Calculated properties

Crystal  Symmetry  Functional  Result
V3Co2Rh3  Pmmm, orthorhombic  r2SCAN  DOS at the Fermi level 0.67 per eV per atom
RuSe2Br6  C2/m, monoclinic  HSE06  calculated E_g 1.93 eV